Calculations on a single He atom inserted into amorphous WSi2 (in one cell, at the highest saddle of the easiest endless path, with nearby atoms W 1.81, Si 2.23, W 2.38 Å away) with r2SCAN (remark: a learned potential made the glass; no mode is imaginary here, as the unstable one also moves the host) yield a ν_min of the three He modes (host fixed) of 271 cm⁻¹, a second-highest of the three vibrational frequencies of He in the frozen host of 627 cm⁻¹ and a vibration frequency of the stiffest of the three helium modes in a static host of 838 cm⁻¹.